Simulation summary

1. BaNiS2(100) surface in #129, 8.7 Å film: PBEsol surface energy 0.72 J/m²
2. LiMg2 in P63/mmc, (0001) surface, 7.6 Å film: PBE surface energy 0.67 J/m²
3. C54 TiSi2(001) surface in #70, 6.4 Å film: WC (remark: doubtful: it includes the strain energy of another functional's geometry) surface energy 2.13 J/m²
4. W5Mo2(100) surface in #69, 7.9 Å film: PET-OMAD-S (machine-learned potential) surface energy 4.10 J/m²